| crystal | symmetry | case | functional | remark | surface energy γ [J/m^2] |
|---|---|---|---|---|---|
| TiNiSi4 | R-3m | (11-20) surface, 7.3 Å film | PET-OMat-S (machine-learned potential) | - | 1.41 |
| (100)-oriented epsilon-AuSn2 surface | - | t_film = 3.5 Å | SevenNet-l3i5 (machine-learned potential) | - | 0.32 |
| CaZnF4 | I41/a | (001) surface, 5.6 Å film | LDA | doubtful: it includes the strain energy of another functional's geometry | 0.68 |
| (11-20)-oriented trigonal Ta2CN surface | P3m1 | t_film = 6.5 Å | LDA | doubtful: it includes the strain energy of another functional's geometry | 2.05 |
| (11-20)-oriented rhombohedral InGaZnO4 surface | R3m | t_film = 6.7 Å | GGA-PBE | - | 0.93 |
| (110)-oriented chalcopyrite-type CuPN2 surface | - | t_film = 9.3 Å | r²SCAN | - | 1.64 |
| (010)-oriented orthorhombic TiW surface | Cmmm | t_film = 11.4 Å | optB88-vdW | doubtful: it includes the strain energy of another functional's geometry | 2.56 |
| (001)-oriented orthorhombic CuNi3Sn2 surface | Immm | t_film = 6.4 Å | GGA-PBEsol | doubtful: it includes the strain energy of another functional's geometry | 1.18 |